compound & symmetry & case & theory & minimum optical phonon frequency ω$_{min}$ at the Γ point (imaginary modes negative) [cm⁻¹] & one-third of the trace of the high-frequency dielectric tensor & orientationally averaged refractive index in the long-wavelength limit \\
\hline
HgP2 & Pna21 & +1.5% uniaxial strain along [001] & PBEsol & 41.72 & 13.23 & 3.637 \\